ωB97M-V//ωB97X-D3(BJ) gives the homogeneous gas reaction TaF₅ + SiH₃ → TaF₄ + SiH₃F (abstraction route) an Eckart tunnelling factor κ at 100 °C for the highest TS of 1, an Eckart tunnelling factor κ at 200 °C for the highest TS of 1, an Eckart tunnelling factor κ at 300 °C for the highest TS of 1 and an Eckart tunnelling factor κ at 400 °C for the highest TS of 1. a collision-limit estimate on ωB97M-V//PBE0-D3(BJ) gives the gas-phase reaction InH2Br → InHBr + H (remark: not checked against measurements) a log10(k∞,max/s⁻¹) at 200 °C of -15.3, a log10(k∞,max/s⁻¹) at 300 °C of -9.7 and a log10(k∞,max/s⁻¹) at 400 °C of -5.8. r²SCAN+rVV10 predicts that AlCl₃ on Pt(111) precovered with 0.25 ML O in fcc sites, (2×2) cell (adsorbed without dissociation, 0.94/nm²) (remark: not checked against measurements; counts from the monomer, though the vapour can be largely dimers) has a ΔE_ads (negative means binding) of -2.09 eV. ωB97X-D3(BJ) predicts that gaseous GaH2(NH2)⁻ (doublet, anion of: amidodihydridogallium) (remark: the ion is at best metastable) has a Ga Hirshfeld charge of -0.19 e, a charge from Hirshfeld population analysis on each terminal H bound to the central Ga of -0.22 e, a net Hirshfeld charge on the amido (NH2) group of -0.37 e, a Ga Hirshfeld spin population of 0.78, a Hirshfeld spin on each terminal H bound directly to the central Ga of 0.06 and a Hirshfeld-integrated spin density on the amide (NH2) ligand of 0.10.